Calculated properties

Calculations on the (101̄1) surface plane of GeP₃ (germanium triphosphide) (R3̄m) (film thickness 5.1 Å) with DFT-PBEsol yield a work function of 4.16 eV.
Calculations on a neutral O-site vacancy (next to 6 Sr) in Sr₂BaO₃ (P3̄m1) (24 atoms/cell) with DFT-PBEsol (remark: doubtful: the moment doesn't fit the electron count, so bands are partly filled on this k-mesh) yield a net spin moment of the cell of 0.667 μB and a largest spin moment on one atom of 0.013 μB.